Computed values

the Ti-In-Tl-Sn compound Ti12In2TlSn (P-6m2) (+2.25% uniaxial strain along [0001]) was studied in PW91 (remark: doubtful: it includes the strain energy of another functional's geometry), where its strain-induced change in total energy equals -0.770 meV/atom. Within PET-MAD-S 1.6 (machine-learned potential), paraelectric LiNbO3 (R-3c) (-0.5% biaxial strain in the (0001) plane) is found to have a strain-induced change in total energy of 0.455 meV/atom and a ⟨σ∥⟩ (tension positive) of -1.393 GPa. GeSi2N4 (Pm) (-1.5% uniaxial strain along [010]) was studied in GFN1-xTB (tight binding), where its strain-induced change in total energy equals 2.561 meV/atom and its longitudinal stress in uniaxial tension (+) or compression (−) equals -4.657 GPa. BaCd2CSe (P3m1) (-1% biaxial strain in the (0001) plane) was studied in PET-MAD-S 1.6+D3(BJ) (machine-learned potential), where its strain-induced change in total energy equals 1.378 meV/atom and its ⟨σ∥⟩ (tension positive) equals -0.958 GPa. Within PBEsol, gallium aluminum nitride (Ga2AlN3) (P3m1) (+1.5% biaxial strain in the (0001) plane) is found to have a strain-induced change in total energy of 6.747 meV/atom and a ⟨σ∥⟩ (tension positive) of 6.504 GPa. Within MACE-MPA-0+D3(BJ) (machine-learned potential), aluminum hafnium titanium oxide (Al4HfTiO10) (Amm2) (+2.4% biaxial strain in the (001) plane, other dimensions held) is found to have a strain-induced change in total energy of 15.76 meV/atom and a ⟨σ∥⟩ (tension positive) of 9.255 GPa. Within PET-OMat-S+D3(BJ) (machine-learned potential), In3GaSe2S2 (P3m1) (+3% biaxial strain in the (0001) plane) is found to have a strain-induced change in total energy of 12.20 meV/atom and a ⟨σ∥⟩ (tension positive) of 2.385 GPa. TiMoAl6 (P4/mmm) (+2% uniaxial strain along [001], other dimensions held) was studied in MACE-MPA-0 (machine-learned potential), where its strain-induced change in total energy equals 5.219 meV/atom and its longitudinal stress in uniaxial tension (+) or compression (−) equals 5.413 GPa. SnSi2CGe2 (Imm2) (+2.4% uniaxial strain along [010]) was studied in PET-OMAD-S (machine-learned potential), where its strain-induced change in total energy equals 4.796 meV/atom and its longitudinal stress in uniaxial tension (+) or compression (−) equals 3.389 GPa. Within MACE-MPA-0 (machine-learned potential), TiNiSi4 (R-3m) (-1% uniaxial strain along [11-20]) is found to have a strain-induced change in total energy of 0.562 meV/atom and a longitudinal stress in uniaxial tension (+) or compression (−) of -1.207 GPa. Within MACE-MPA-0 (machine-learned potential), the Ru-Co compound Ru3Co5 (Pmm2) (+3% biaxial strain in the (010) plane, other dimensions held) is found to have a strain-induced change in total energy of 32.69 meV/atom and a ⟨σ∥⟩ (tension positive) of 13.09 GPa. Within PET-OMat-S (machine-learned potential), RuNiCu3 (I4mm) (-2.4% biaxial strain in the (110) plane) is found to have a strain-induced change in total energy of 8.574 meV/atom and a ⟨σ∥⟩ (tension positive) of -5.000 GPa. Within MACE-MPA-0 (machine-learned potential), ordered NbAs0.5P0.5 (Pc) (+3% biaxial strain in the (001) plane, other dimensions held) is found to have a strain-induced change in total energy of 37.60 meV/atom and a ⟨σ∥⟩ (tension positive) of 10.91 GPa. ordered Ga1.5Al0.5O3 (Cm) (-1.5% biaxial strain in the (010) plane) was studied in PBEsol, where its strain-induced change in total energy equals 5.882 meV/atom and its ⟨σ∥⟩ (tension positive) equals -5.891 GPa. ordered Ge0.75Si0.25O2 (P2/m) (+2.4% biaxial strain in the (010) plane, other dimensions held) was studied in PET-OMAD-S (machine-learned potential), where its strain-induced change in total energy equals 14.34 meV/atom and its ⟨σ∥⟩ (tension positive) equals 9.800 GPa. the Mn-Co compound MnCo2 (P-3m1) (+2% uniaxial strain along [1-100]) was studied in MEAM (force field), where its strain-induced change in total energy equals 2.700 meV/atom and its longitudinal stress in uniaxial tension (+) or compression (−) equals 3.799 GPa. Within r2SCAN, hafnium zirconium titanium oxide (Hf2ZrTiO8) (C222) (+0.8% uniaxial strain along [001]) is found to have a strain-induced change in total energy of 0.354 meV/atom and a longitudinal stress in uniaxial tension (+) or compression (−) of 1.123 GPa. Within PBE, WO3 (Pm-3m) (-0.75% biaxial strain in the (110) plane) is found to have a strain-induced change in total energy of 2.147 meV/atom and a ⟨σ∥⟩ (tension positive) of -3.328 GPa. Within rigid-ion Morse (force field), SnGeO4 (Pnc2) (+1.5% biaxial strain in the (001) plane) is found to have a strain-induced change in total energy of 6.843 meV/atom and a ⟨σ∥⟩ (tension positive) of 6.787 GPa. ε-Bi2O3 (-0.5% biaxial strain in the (100) plane) was studied in PBE+D3, where its strain-induced change in total energy equals 0.227 meV/atom and its ⟨σ∥⟩ (tension positive) equals -0.405 GPa. Cu2O (Pn-3m) (+3% uniaxial strain along [111]) was studied in PET-MAD-S 1.6 (machine-learned potential), where its strain-induced change in total energy equals 0.786 meV/atom and its longitudinal stress in uniaxial tension (+) or compression (−) equals 0.600 GPa. wurtzite-derived MgGeN2 (+3% biaxial strain in the (100) plane) was studied in PBE+D3, where its strain-induced change in total energy equals 17.97 meV/atom and its ⟨σ∥⟩ (tension positive) equals 7.665 GPa. HfTiNi2Si4 (Pm) (-1% uniaxial strain along [100]) was studied in MACE-MPA-0 (machine-learned potential), where its strain-induced change in total energy equals 0.673 meV/atom and its longitudinal stress in uniaxial tension (+) or compression (−) equals -1.501 GPa. zinc blende CdTe (+3% biaxial strain in the (111) plane) was studied in PBEsol, where its strain-induced change in total energy equals 13.15 meV/atom and its ⟨σ∥⟩ (tension positive) equals 2.086 GPa. hafnium titanium niobium nitride (Hf2TiNb2N5) (Immm) (+1.5% biaxial strain in the (010) plane) was studied in MACE-MPA-0 (machine-learned potential), where its strain-induced change in total energy equals 7.148 meV/atom and its ⟨σ∥⟩ (tension positive) equals 6.682 GPa. ordered Ga0.5Al0.5N (P3m1) (+1.5% biaxial strain in the (10-10) plane) was studied in LDA, where its strain-induced change in total energy equals 6.135 meV/atom and its ⟨σ∥⟩ (tension positive) equals 6.017 GPa. rhombohedral As (+1.2% uniaxial strain along [1-100]) was studied in SevenNet-l3i5+D3(BJ) (machine-learned potential), where its strain-induced change in total energy equals 0.692 meV/atom and its longitudinal stress in uniaxial tension (+) or compression (−) equals 0.877 GPa. TiMo3CN3 (P3m1) (+0.8% biaxial strain in the (0001) plane) was studied in PET-OMAD-S (machine-learned potential), where its strain-induced change in total energy equals 2.276 meV/atom and its ⟨σ∥⟩ (tension positive) equals 4.593 GPa. Within MACE-MPA-0 (machine-learned potential), strontium hafnium titanium oxide (Sr2HfTiO6) (Amm2) (+1.5% biaxial strain in the (100) plane) is found to have a strain-induced change in total energy of 4.267 meV/atom and a ⟨σ∥⟩ (tension positive) of 3.241 GPa. Within MACE-MPA-0+D3(BJ) (machine-learned potential), Bi2Sb2S3Te3 (Cm) (+2% biaxial strain in the (010) plane, other dimensions held) is found to have a strain-induced change in total energy of 5.237 meV/atom and a ⟨σ∥⟩ (tension positive) of 1.330 GPa. Within MACE-MPA-0 (machine-learned potential), the Co-Ni-Cu compound Co2NiCu (Pmm2) (-2.4% biaxial strain in the (001) plane) is found to have a strain-induced change in total energy of 13.53 meV/atom and a ⟨σ∥⟩ (tension positive) of -8.530 GPa. aluminum tantalum oxide (AlTaO4) (C2/m) (+4.5% uniaxial strain along [010]) was studied in PBE, where its strain-induced change in total energy equals 19.28 meV/atom and its longitudinal stress in uniaxial tension (+) or compression (−) equals 11.30 GPa.